Calculated properties

PBEsol gives interstitial C at the (8 9̄ 1 12)/(3 2 5̄ 1̄8) asymmetric grain boundary (64°) of hcp Ru (stability rank 66 (of 106 sites, from the most stable down) by ML interatomic potential, 0.8 solute atoms per nm² of area) (remark: not checked against measurements) a ΔE_seg (reference: solute at its most stable site in bulk Ru, negative = favourable) of -0.54 eV.